First-principles data

Compound & Case & Theory & Remark & Adsorption energy of the reacted state relative to the gas-phase molecule (negative if exothermic) [eV] \\
\hline
O3 on amorphous SiO2 with 2.1 trimethylsiloxy (OSiMe3) and 2.1 OH groups per nm² & coverage 0.69 per nm², reacted: CH3O3 (with CH3 from the surface, on Si) & rev-vdW-DF2//r2SCAN+rVV10 & not checked against measurements; one small patch, and a learned potential made the glass; the surface is metastable, as it has a lower form; other products may be lower & -2.75 \\
SiI4/Si(100) adsorption system, bare p(2×2) substrate with buckled dimers & coverage 0.85 per nm², reacted: split into SiI2 (on Si) and 2 × I (on Si), 2 I-Si bonds opened & ωB97M-V//r2SCAN+rVV10 & the same calculation in r2SCAN+rVV10 missed its lab check; other products may be lower & -4.28 \\
2,2,6,6-tetramethyl-3,5-heptanedione (enol) adsorbed on hydroxylated monoclinic HfO2(-111), with 2.3 terminal OH and 2.3 bridging OH per nm² & coverage 0.57 per nm², reacted: split into C11H19O2 (on Hf) and H (on O), 1 O-H bond opened & HSE06-D3//r2SCAN+rVV10 & not checked against measurements; other products may be lower & -2.12 \\
HfCl4 on fluorinated α-Al2O3(1-102) (8.2 terminal and 8.2 bridging F per nm²) & coverage 0.82 per nm², reacted: split into HfCl3 (on F) and Cl (on Al), 1 Hf-Cl bond opened & RPBE-D3//r2SCAN+rVV10 & not checked against measurements; the surface is metastable, as it has a lower form; other products may be lower & -1.77 \\
CF2 adsorbed on the clean RuAl(110) surface & coverage 1.00 per nm², reacted: split into CF (on Ru) and F (on Al), 1 C-F bond opened & rev-vdW-DF2 & the same calculation in r2SCAN+rVV10 missed its lab check; other products may be lower & -4.33 \\
WOCl4 adsorbed on the clean W(110) surface & coverage 0.88 per nm², reacted: split into WOCl (on W) and 3 × Cl (on W), 3 W-Cl bonds opened & r2SCAN+rVV10 & this method missed its lab check; other products may be lower & -7.85 \\
atomic N adsorbed on GaN(0001), with OH on three in four of the top Ga atoms and H2O on the rest & coverage 0.95 per nm², reacted: NOH2 (with H2O from the surface, on Ga) & r2SCAN+rVV10 & not checked against measurements; the slab has an unscreened polarization field; the surface is metastable, as it has a lower form; other products may be lower & -2.18 \\
adsorbed NO on the clean (001) surface of C54-TiSi2 & coverage 0.64 per nm², reacted: split into N (on Si and Ti) and O (on Si and Ti), 1 N-O bond opened & r2SCAN+rVV10 & not checked against measurements; the thin slab distorts; the surface is metastable, as it has a lower form; other products may be lower & -6.87 \\
Hf(OEt)4 adsorbed on TiN(111), with a full layer of O in the places of the next N, and H on one O in three & coverage 0.62 per nm², reacted: HfC8H22O4 (with H2 from the surface, on O) & r2SCAN+rVV10 & not checked against measurements; an idealized termination; counts from the monomer, though the vapour can be largely dimers; other products may be lower & -2.76 \\
HCl adsorbed on the clean Ru(10-10) surface & coverage 1.09 per nm², reacted: split into Cl (on Ru) and H (on Ru), 1 Cl-H bond opened & vdW-DF2 & the same calculation in r2SCAN+rVV10 missed its lab check & -1.86 \\
AlEt3 adsorbed on Ge(100)-(2×1), with one Cl on each dimer atom & coverage 0.78 per nm², reacted: split into AlC4H10Cl (with Cl from the surface, on Cl) and C2H5 (on Ge), 1 Al-C bond opened & HSE06-D3//r2SCAN+rVV10 & not checked against measurements; counts from the monomer, though the vapour can be largely dimers; other products may be lower & -2.06 \\
N2O on bare CoSi2(111) terminated by a Si-Co-Si trilayer & coverage 0.91 per nm², reacted: split into N2 (on Co) and O (on Si), 1 N-O bond opened & r2SCAN+rVV10 & not checked against measurements; other products may be lower & -3.44 \\
CF2 adsorbed on fluorinated wurtzite ZnO(10-10), with 11.9 F per nm² & coverage 0.75 per nm², reacted: split into CF (on O and Zn) and F (on Zn), 1 C-F bond opened & HSE06-D3//r2SCAN+rVV10 & not checked against measurements; the surface is metastable, as it has a lower form; other products may be lower & -2.02 \\
N2O adsorbed at the bare (100) face of cubic TaN, distorted & coverage 0.65 per nm², reacted: split into N2 (on Ta) and O (on Ta), 1 N-O bond opened & r2SCAN+rVV10 & this method missed its lab check; the thin slab distorts; the surface is metastable, as it has a lower form; other products may be lower & -5.54 \\
MoF6 adsorbate on dimerized Si0.5Ge0.5(100), 2×1 reconstruction, every dimer atom carrying exactly one H & coverage 0.82 per nm², reacted: split into MoF4 (on Si) and 2 × F (on Si), 2 Mo-F bonds opened & HSE06-D3//r2SCAN+rVV10 & not checked against measurements; one random arrangement of the alloy; other products may be lower & -2.48 \\
CF2 adsorbate on a fluorinated anatase TiO2(101) slab with 5.2 nm⁻² terminal F and 5.2 nm⁻² bridging F & coverage 0.86 per nm², reacted: CF3 (with F from the surface, on Ti) & ωB97M-V//r2SCAN+rVV10 & not checked against measurements; other products may be lower & -0.47 \\